compound & symmetry & system & theory & remark & result \\
\hline
a-In–Ga–Zn–O with cation ratio In:Ga:Zn = 10:1:1 & - & metal with a share of the trapped electrons at an O vacancy holding one H (charge -1; with two electrons trapped on metals) & HSE06 ΔSCF on r2SCAN geometries & not checked against measurements; a learned potential made the glass; without the cell's charged background, about 0.2 eV higher per unit of positive charge; most sites may ionize in a larger cell; some sites include a lasting rearrangement of the glass; most sites are probably less stable than at charge +1 & mean shift in In 3d core-electron binding energy (ΔCEBE) across 11 sites where the atom is indium, measured from that element's average in the defect-free film -0.48 eV; minimum In 3d core-level binding-energy shift over 11 In sites (relative to the In mean in the defect-free film) -1.24 eV; maximum ΔE$_B$(In 3d) over 11 In-occupied sites, referenced to the mean for In in the defect-free film -0.07 eV; mean shift in In 3d core-electron binding energy (ΔCEBE) across the 3 sites whose first coordination shell is 3 O, measured from the In average in the defect-free film -0.52 eV; mean shift in In 3d core-electron binding energy (ΔCEBE) across the 6 sites whose first coordination shell is 4 O, measured from the In average in the defect-free film -0.57 eV \\
gas-phase reaction La(triaz)3 → La(triaz)2 + triaz & - & triaz: 1,3-diisopropyltriazenido & PBE0-D3(BJ) & - & La-L bond length in the reactant (L = leaving ligand, bound through N) 2.511 Å; cumulative Wiberg-Mayer bond order of the leaving ligand to the remaining fragment 0.96; QTAIM charge of the leaving ligand in the reactant -0.73 e; bond snapping energy (electronic, unrelaxed fragments) 475 kJ mol⁻¹ \\
the reactant complex of the gas-phase protolysis Rh(C2H4)2Cp + HCl → Rh(C2H4)2Cl + CpH & - & singlet & ωB97X-D3(BJ) & - & length of the Rh–C bond that is cleaved in the reaction 2.21 Å; Mayer bond order of the Rh–C bond broken in the reaction 1.91; length of the H–Cl bond that is cleaved in the reaction 1.30 Å; Mayer bond order of the H–Cl bond broken in the reaction 0.89; distance between the Rh and Cl atoms that become bonded in the reaction 3.77 Å; Rh-Cl Mayer bond order (bond formed by the reaction) 0.05 \\
non-crystalline Si$_4$O$_5$N$_2$ & - & reaction Si-N + HF → Si-F + H-N of one molecule with one Si-N bond, one typical site, r(Si–N) = 1.73 Å, CN of attacked Si = 2 O + 2 N, CN of leaving N = 3 Si, θ(Si–N–Si) = 131°, 131° from the reacting bond & PBE0-D3(BJ) on r2SCAN+rVV10 geometries & barely checked against measurements; a learned potential made the glass; probably about 0.2 eV too low, to judge by coupled cluster on molecules; the highest of 2 saddles; the attacked bond doesn't fully break; a higher saddle may lie on the way & transition-state energy relative to the gas-phase molecule and pristine glass 0.89 eV; activation energy relative to the molecule's lowest-energy state next to the bond 1.31 eV \\
H-terminated Si(110) (one H per top Si atom) with 3.2 H per nm² additionally adsorbed & - & cell area 1.25 nm² & r2SCAN+rVV10 & a rebuilt layer, which a real surface needn't reach; this method missed its lab check on level shifts & vacuum-level shift ΔE$_{vac}$ from the unmodified surface, with the slab-interior potential as reference 0.04 eV \\
reaction Ni(CH2CHCH2)(Cp)* → Ni(cyclo[CCHCHCHCH])(CH2CHCH2)* + H* on Al/Ni-terminated NiAl(110) precovered with 12.8 Al per nm² & - & A = 0.94 nm² & r2SCAN+rVV10//rev-vdW-DF2 & the same calculation in rev-vdW-DF2 missed its lab check on clean surfaces' barriers; the surface itself rearranges; an adsorbed state may be short-lived & E$_a$,rev (from separately adsorbed products) 2.27 eV \\
oxygen segregated at the Ru(0001)∥N-terminated WC-type TaN(0001) coincidence interface & - & solute coverage 1 atom per 1.01 nm², 16:13 coincidence cell, 13.9° rotation, TaN strained 2.2% and 2.2% & DFT-PBEsol & the same calculation in r2SCAN missed its lab check; an idealized interface, with no sites tried inside the TaN; the fracture surfaces are metastable & Rice-Wang strengthening energy per solute atom (positive = strengthening, negative = embrittling), solute remaining on the TaN surface -2.73 eV \\
amorphous oxide of In and Zn in the atomic ratio 1:5 & - & Zn atom (bonded to 4 O at 1.92 to 2.01 Å), undefected host, quenched structure no. 1 & LAK on r2SCAN geometries & such values missed their lab check; a learned potential made the glass & ⁶⁷Zn quadrupole coupling constant (C_Q) 31.5 MHz \\
clean (100) surface of TiN & - & bis(ethylbenzene)molybdenum adsorbed on a full inhibitor layer of trimethoxy(propyl)silane (bound by Si(nPr)(OMe)3 → SiC5H13O2* + CH3O*; 1.7 per nm²), supercell area of 1.78 nm² & transition-state theory on optB88-vdW//r2SCAN+rVV10 & not checked against measurements; with estimated vibrations & log10 of the molecular desorption rate constant in s⁻¹ at 150 °C 9.7; log10 of the molecular desorption rate constant in s⁻¹ at 250 °C 11.4; log10 of the molecular desorption rate constant in s⁻¹ at 350 °C 12.5 \\
hydrogenated amorphous SiC with 42 atomic percent hydrogen (simulated as Si$_{40}$C$_{44}$H$_{60}$) & - & reaction Si-C + H2O → Si-OH + H-C of one molecule with one Si-C bond, at one 1.88 Å bond picked as typical, with the attacked Si bonded to 4 C, and the leaving C to 2 H and 2 Si at angles of 107°, 108° and 111° to the bond, in the product & r2SCAN+rVV10 & the glass is a bond-switching model & Bader charge on Si at the site of attack 2.85 e; AIM charge on the departing carbon atom -0.70 e; Bader charge q of the O from the incoming molecule -1.44 e; Bader charge of the transferred hydrogen -0.02 e \\
Sr$_2$Pd & Pnma, No. 62 & r²SCAN geometry, b < a < c setting & LAK + Boltzmann transport with a constant relaxation time & the same calculation in r2SCAN missed its lab check on Hall coefficients for a constant mean free path & initial slope dρ_H/dB of the ordinary Hall resistivity for B ∥ a at 295 K (negative if electron-like) -1.74 ×10⁻¹⁰ m³/C; ordinary R$_H$ at 295 K (H ∥ b, low-field limit, negative if electron-like) -4.59 ×10⁻¹⁰ m³/C; low-field ordinary Hall coefficient R$_H$ at 295 K for B ∥ c -9.82 ×10⁻¹⁰ m³/C; direction-averaged initial slope dρ_H/dB of the ordinary Hall resistivity at 295 K (negative if electron-like) -5.38 ×10⁻¹⁰ m³/C \\
gaseous Mg(EtCp) & - & name: (ethylcyclopentadienyl)magnesium & PBE0-D3(BJ)//ωB97X-D3(BJ) & not checked against measurements & vertical ionization potential 6.68 eV; adiabatic ionisation energy 6.44 eV; vertical EA 0.68 eV; EA_ad 0.96 eV; VDE of the anion 1.24 eV \\
polar orthorhombic (Pca21) ZrO2 with Se on 1.56% of the anion sites & - & σ = 0, Zr$_{32}$O$_{63}$Se supercell & DFT-PBEsol & not checked against measurements & mean electronic dielectric constant 5.70 \\
e + GeH$_3$(NH$_2$) → NH$_2$ + GeH$_3$+ + 2e (dissociative ionization, gas phase) & - & - & B2GP-PLYP-D3(BJ)//ωB97X-D3(BJ) & not checked against measurements & thermodynamic threshold energy at 0 K 11.44 eV \\
Ta2Be & I4/mcm & - & RPBE + Boltzmann transport & the same calculation in r2SCAN missed its lab check; the mean free path is too short for Boltzmann transport to be reliable & phonon-limited electron mean free path at 295 K along the a axis, calculated as ρλ divided by the phonon-limited resistivity 3.52 nm; EMFP at 295 K, ∥ c (ρλ product / phonon-limited resistivity) 3.72 nm; current-weighted electron MFP along a at 295 K 3.96 nm; current-weighted electron mean free path along the c axis at 295 K 4.08 nm \\
adsorbate-free Cu(111) & - & Mo atom (in Cl2Mo; bonded to 2 Cl, and to 4 Cu of the surface) of the adsorbed product of the step MoCl3* → MoCl2* + Cl* (earlier: MoCl5 dissociates at its bond to Cl, then the fragment gives Cl to the face), surface concentration Γ = 1.14 nm⁻² & PBEsol ΔSCF on r2SCAN+rVV10 geometries & not checked against measurements; the product may have lower forms; about the mean of a spin-split line; less sure for a transition metal in a compound & vacuum-referenced Mo 3d5/2 binding-energy shift from Mo bonded to 6 C in gas-phase molybdenum hexacarbonyl (using the adsorbate-free surface's work function) -2.24 eV \\